Calculated properties

polar orthorhombic (Pca21) ZrO₂ with Sc on 3.12% of the cation sites and F on 1.56% of the anion sites, 0 GPa, one Zr₃₁ScO₆₃F quasirandom supercell, lowest of the unconstrained ferroelectric switching paths found, 32 formula units / HSE06 on r2SCAN+rVV10 geometries (remark: not checked against measurements; its saddle is one of uniform reversal) / energy barrier to polarisation reversal, ΔEb: 42.9 meV per formula unit
polar Pca2₁ Hf₀.₅Zr₀.₅O₂ containing Gd on 6.25% of cation sites together with compensating O-site vacancies on 1.56% of O sites, (111) film with εxx = εyy = +1% in the film plane, one Hf₁₅Zr₁₅Gd₂O₆₃ SQS supercell, all polar units switched together via the tetragonal phase / HSE06 on r2SCAN+rVV10 geometries (remark: not checked against measurements; the tetragonal structure is distorted) / energy barrier to polarisation reversal, ΔEb: 45.6 meV per formula unit
lutetium-doped wurtzite AlN (16.7% of cation sites), (0001)-oriented film at +3% biaxial strain, single Al₄₀Lu₈N₄₈ special quasirandom structure, lowest unconstrained polarization-switching path found for 48 formula units / r²SCAN (remark: not checked against measurements) / energy barrier to polarisation reversal, ΔEb: 59.9 meV per formula unit
polar orthorhombic (Pca21) HfO₂ with Al on 6.25% of the cation sites and Ta on 6.25% of the cation sites, zero external stress, single Hf₂₈Al₂Ta₂O₆₄ SQS cell, concerted ferroelectric switching via tetragonal geometry / r²SCAN (remark: not checked against measurements; the tetragonal structure is distorted) / energy barrier to polarisation reversal, ΔEb: 46.6 meV per formula unit / total energy change on polarization reversal with the dopant configuration frozen: 2.6 meV per formula unit / Ps = ΔP/2 along the c axis: 46.3 μC/cm2